DFT results

1. CsBiRe2O8 (space group P-3m1), -3% biaxial strain in the (0001) plane: PET-OMAD-S (machine-learned potential) atomic volume 21.9 A^3/atom
2. V2Dy3B2C3 (space group I4/mmm): PBE atomic volume 14.0 A^3/atom